First-principles data

formula, system, theory, remark, result
NaCl-type MgO–ZnO superlattice with (111) orientation, "2 + 2 cation planes per period, cell relaxed to zero stress, R-3m", r2SCAN+rVV10, not checked against measurements, mean Mg–X distance (X = bonded atom) 2.096 Å; shortest Mg–X bond (X = any bonded atom) 2.089 Å; CN_eff(Mg) 6; maximum magnesium offset with respect to its site in the ideal structure 0.01 Å; mean Zn–X distance (X = bonded atom) 2.128 Å; shortest Zn–X bond (X = any bonded atom) 2.123 Å
Mg-alloyed rock-salt SrO containing 4 Mg in place of Sr per 16 formula units, "stress-free P1 structure, one SQS configuration", r2SCAN+rVV10, not checked against measurements, mean Mg–X distance (X = bonded atom) 2.137 Å; shortest Mg–X bond (X = any bonded atom) 2.021 Å; CN_eff(Mg) 4.2; maximum magnesium offset with respect to its site in the ideal structure 0.64 Å; mean Sr–X distance (X = bonded atom) 2.519 Å; shortest Sr–X bond (X = any bonded atom) 2.418 Å
16-formula-unit rock-salt MgO supercell with 4 B_Mg and 2 V_Mg, "energetically most favorable arrangement found, stress-free monoclinic cell (Cm)", r2SCAN+rVV10, not checked against measurements; the rock-salt cell is partly reconstructed, mean Mg–X distance (X = bonded atom) 2.070 Å; shortest Mg–X bond (X = any bonded atom) 1.888 Å; CN_eff(Mg) 5.4; maximum magnesium offset with respect to its site in the ideal structure 1.65 Å; mean B–X distance (X = bonded atom) 1.376 Å; shortest B–X bond (X = any bonded atom) 1.362 Å